| crystal | space group | method | remark | formation energy [eV per atom] |
|---|---|---|---|---|
| Sc3GaN4 | Cmmm | r2SCAN meta-GGA | doubtful: it includes the strain energy of another functional's geometry | -1.7 |
| Ru2Ta | Fd-3m | RPBE | doubtful: it includes the strain energy of another functional's geometry | -0.1 |
| PbOS | P4/nmm | r²SCAN+rVV10 | - | -0.4 |
| Sn4Se5S3 | P3m1 | PBE+D3(BJ) | - | -0.4 |
| VTiCN | R3m | DFT (PBE) | doubtful: it includes the strain energy of another functional's geometry | -1.0 |
| Cu2CdAuCe4 | Pmmm | DFT (PBE) | - | -0.2 |
| NaV5Nb4O18 | Cm | PBE+U | - | -2.7 |
| SrCoF5 | C2/c | PBE+U | - | -3.1 |